First-principles data

With r2SCAN+U, we obtain for Sr4MnFe3O12 (Im-3m, cubic) a number of 3d electrons per manganese atom in filled states of 4.8, a Mn 3d-band center vs. EF (occupied states) of -3.89 eV, a number of 3d electrons per iron atom in filled states of 5.6, a Fe 3d-band center vs. EF (occupied states) of -5.94 eV, a number of 2p electrons per oxygen atom in filled states of 5.1 and an O 2p-band center vs. EF (occupied states) of -2.47 eV. With r2SCAN, we obtain for La2ZrZn (P4mm, tetragonal) a number of 3d electrons per zinc atom in filled states of 9.9 and a Zn 3d-band center vs. EF (occupied states) of -7.25 eV. Calculations on BaPdAgSn2 (I-4m2, tetragonal) with r2SCAN yield a number of 5s electrons per tin atom in filled states of 1.6, a Sn 5s-band center vs. EF (occupied states) of -7.35 eV, a number of 5p electrons per tin atom in filled states of 3.1 and a Sn 5p-band center vs. EF (occupied states) of -2.37 eV. With r2SCAN, we obtain for MgPdSn (Pnma, orthorhombic) a number of 4d electrons per palladium atom in filled states of 9.4, a Pd 4d-band center vs. EF (occupied states) of -3.61 eV, a number of 5s electrons per tin atom in filled states of 1.6, a Sn 5s-band center vs. EF (occupied states) of -7.79 eV, a number of 5p electrons per tin atom in filled states of 3.3 and a Sn 5p-band center vs. EF (occupied states) of -3.13 eV. With r2SCAN+U, we obtain for Y3Ga3V2O12 (C2/c, monoclinic) a number of 3d electrons per vanadium atom in filled states of 3.1, a centre of gravity of the occupied V 3d states with respect to the top of the valence band of -2.11 eV, a number of 2p electrons per oxygen atom in filled states of 5.0 and a centre of gravity of the occupied O 2p states with respect to the top of the valence band of -4.00 eV. With r2SCAN, we obtain for La2MnIr4Ga3 (P-4m2, tetragonal) a number of 5d electrons per lanthanum atom in filled states of 2.0, a La 5d-band center vs. EF (occupied states) of -2.95 eV, a number of 4f electrons per lanthanum atom in filled states of 0.2, a La 4f-band center vs. EF (occupied states) of -2.03 eV, a number of 3d electrons per manganese atom in filled states of 5.5 and a Mn 3d-band center vs. EF (occupied states) of -3.09 eV. Calculations on Y3RuCu (Pmmn, orthorhombic) with r2SCAN yield a number of 4d electrons per yttrium atom in filled states of 2.0, an Y 4d-band center vs. EF (occupied states) of -1.77 eV, a number of 4d electrons per ruthenium atom in filled states of 7.6, a Ru 4d-band center vs. EF (occupied states) of -1.99 eV, a number of 3d electrons per copper atom in filled states of 9.7 and a Cu 3d-band center vs. EF (occupied states) of -3.30 eV. Calculations on SrAu2F8 (I-4, tetragonal) with r2SCAN yield a number of 5d electrons per gold atom in filled states of 8.6, a centre of gravity of the occupied Au 5d states with respect to the top of the valence band of -2.51 eV, a number of 2p electrons per fluorine atom in filled states of 5.6 and a centre of gravity of the occupied F 2p states with respect to the top of the valence band of -2.60 eV. Calculations on BiFeO(AsO4) (P-1) with r2SCAN+U yield a number of 6s electrons per bismuth atom in filled states of 1.7, a centre of gravity of the occupied Bi 6s states with respect to the top of the valence band of -9.61 eV, a number of 6p electrons per bismuth atom in filled states of 1.4, a centre of gravity of the occupied Bi 6p states with respect to the top of the valence band of -5.05 eV, a number of 3d electrons per iron atom in filled states of 6.2 and a centre of gravity of the occupied Fe 3d states with respect to the top of the valence band of -3.26 eV. Calculations on C7H6ClNO3S (P21/c) with r2SCAN+rVV10 yield a number of 2p electrons per carbon atom in filled states of 2.8, a centre of gravity of the occupied C 2p states with respect to the top of the valence band of -4.87 eV, a number of 1s electrons per hydrogen atom in filled states of 0.7, a centre of gravity of the occupied H 1s states with respect to the top of the valence band of -5.89 eV, a number of 2p electrons per oxygen atom in filled states of 4.5 and a centre of gravity of the occupied O 2p states with respect to the top of the valence band of -3.52 eV. With r2SCAN, we obtain for Pa6NpN12 (R-3, rhombohedral) a number of 6d electrons per protactinium atom in filled states of 1.9, a centre of gravity of the occupied Pa 6d states with respect to the top of the valence band of -3.10 eV, a number of 5f electrons per protactinium atom in filled states of 1.5, a centre of gravity of the occupied Pa 5f states with respect to the top of the valence band of -1.56 eV, a number of 6d electrons per neptunium atom in filled states of 1.8 and a centre of gravity of the occupied Np 6d states with respect to the top of the valence band of -3.14 eV. With r2SCAN, we obtain for MnCo2Zn2 (R-3m, rhombohedral) a number of 3d electrons per manganese atom in filled states of 5.8, a Mn 3d-band center vs. EF (occupied states) of -2.34 eV, a number of 3d electrons per cobalt atom in filled states of 8.0, a Co 3d-band center vs. EF (occupied states) of -2.01 eV, a number of 3d electrons per zinc atom in filled states of 10 and a Zn 3d-band center vs. EF (occupied states) of -7.42 eV. Calculations on NaLi2YBi2 (P-3m1, trigonal) with r2SCAN yield a number of 4d electrons per yttrium atom in filled states of 1.9, a number of 6s electrons per bismuth atom in filled states of 1.7, a centre of gravity of the occupied Bi 6s states with respect to the top of the valence band of -11.10 eV, a number of 6p electrons per bismuth atom in filled states of 4.4 and a centre of gravity of the occupied Bi 6p states with respect to the top of the valence band of -2.58 eV. Calculations on NbRh3In2 (P4/mmm, tetragonal) with r2SCAN yield a number of 4d electrons per niobium atom in filled states of 4.0, a Nb 4d-band center vs. EF (occupied states) of -2.66 eV, a number of 4d electrons per rhodium atom in filled states of 8.4, a Rh 4d-band center vs. EF (occupied states) of -2.67 eV, a number of 5s electrons per indium atom in filled states of 1.0 and an In 5s-band center vs. EF (occupied states) of -6.91 eV. Calculations on Cs2RbTl2Br7 (I4/mmm) with r2SCAN+rVV10 yield a number of 6p electrons per thallium atom in filled states of 1.3, a number of 4p electrons per bromine atom in filled states of 5.5 and a Br 4p-band center vs. EF (occupied states) of -2.58 eV. With r2SCAN+rVV10, we obtain for C22H24Er2O16 (P-1, triclinic) a number of 5d electrons per erbium atom in filled states of 1.2, a centre of gravity of the occupied Er 5d states with respect to the top of the valence band of -3.96 eV, a number of 1s electrons per hydrogen atom in filled states of 0.6, a centre of gravity of the occupied H 1s states with respect to the top of the valence band of -5.34 eV, a number of 2p electrons per carbon atom in filled states of 2.6 and a centre of gravity of the occupied C 2p states with respect to the top of the valence band of -4.49 eV.